Computed values

compound  symmetry  functional  result
Mn₅PdPt₄  Pmmm  DFT (r2SCAN)  magnetic moment per atom 0.00 μB/atom
Ni₂H  P-3m1  DFT (r2SCAN)  width of the hyperbolic frequency range 0.00 eV; mean ε2 over 800–2500 nm (interband only, no Drude term) 44
La₃Al₃Si₂  Cmcm  DFT (r2SCAN)  resistivity × MFP, worst axis 29.3 ×10⁻¹⁶ Ω m²
Ba₃Lu₂O₅S  P4/mmm  DFT (r2SCAN)  electron effective mass m* 0.54 m_0
RbCuTe  C2/m  r²SCAN+rVV10 shifted to the HSE06 gap  calculated energy difference ΔE (absorption onset minus band gap) 0.31 eV; direct absorption onset at α = 10 μm⁻¹ 3.04 eV; α at 589 nm (direct transitions only) 1.5 per μm; ideal PCE at 0.5 μm absorber thickness (direct transitions only) 21.6 %
UTaN₂  Pnma  DFT (r2SCAN)  main component Vzz of the EFG tensor at Ta 7.84 ×10²¹ V/m²; EFG asymmetry parameter η at the Ta site 0.33; absolute value of eQV_zz/h at the tantalum nucleus 601 MHz; highest Ta NQR frequency 127 MHz
ScCo₆Si₄  P-6m2  DFT (r2SCAN)  unscreened plasma frequency 2.15 eV; root-mean-square Fermi velocity 2.16 ×10⁵ m/s; bulk resistivity × electron mean free path 24.9 ×10⁻¹⁶ Ω m²; lowest plasma frequency ωp 2.04 eV; maximum plasma energy ħω_p 2.35 eV; product of resistivity and electron mean free path along the most favourable axis 22.6 ×10⁻¹⁶ Ω m²
Y₃Ga₄Si₂  C2/m  DFT (r2SCAN)  3p-projected electron count per Si site in the occupied bands 2.9; DOS-weighted average of E − EF over occupied Si 3p states -3.75 eV
HoSb  Fm-3m  r²SCAN+rVV10  C11 170 GPa; C12 17.8 GPa; C44 29.4 GPa
Sc₂NiPt  P4/mmm  DFT (r2SCAN)  width of the hyperbolic frequency range 0.00 eV; mean ε2 over 800–2500 nm (interband only, no Drude term) 12
AuAsTe₂  P4/mmm  r²SCAN+rVV10  calculated Eg (with SOC) 0.00 eV
Pt₂NiSi  Fmmm  DFT (r2SCAN)  5d-projected electron count per Pt site in the occupied bands 9.0; DOS-weighted average of E − EF over occupied Pt 5d states -4.08 eV; 3d-projected electron count per Ni site in the occupied bands 8.9; DOS-weighted average of E − EF over occupied Ni 3d states -1.89 eV; 3p-projected electron count per Si site in the occupied bands 2.8; DOS-weighted average of E − EF over occupied Si 3p states -5.59 eV
V2Ru5Si  Pbam  DFT (r2SCAN)  3d-projected electron count per V site in the occupied bands 3.7; DOS-weighted average of E − EF over occupied V 3d states -2.59 eV; 4d-projected electron count per Ru site in the occupied bands 7.3; DOS-weighted average of E − EF over occupied Ru 4d states -3.00 eV; 3p-projected electron count per Si site in the occupied bands 2.8; DOS-weighted average of E − EF over occupied Si 3p states -4.48 eV
Co₃Ni  P-6m2  DFT (r2SCAN)  absorption cross section per unit volume of a small sphere in water from 400 to 700 nm 11 μm²/μm³; absorption cross section per unit volume of a small sphere in water from 700 to 1350 nm 3.8 μm²/μm³
La₂Au₃Zn₄Ga  P-4m2  DFT (r2SCAN)  interband ε2 at 3 eV 9.6; interband ε2 at 5 eV 8.0
CaMg₁₁Ag  C2/m  DFT (r2SCAN)  avg. Bader charge (Ca) 1.33 e; avg. Bader charge (Mg) 0.68 e; avg. Bader charge (Ag) -4.92 e